Computed values

- MgTiO3 (magnesium titanate) (P4mm): LDA+U calculated smallest direct gap 3.584 eV; vs experiment: MgTiO3 (geikielite, R-3): band gap 3.7 eV
- AsNbS4 (I-4), on the lattice of SbNbS4: r²SCAN+D3(BJ) calculated smallest direct gap 0.582 eV
- B4P2AsSb (Cm): HSE06 hybrid DFT calculated smallest direct gap 1.712 eV
- Mg2CaHgO4 (R3m), at 5 GPa: HSE06 hybrid DFT calculated smallest direct gap 2.830 eV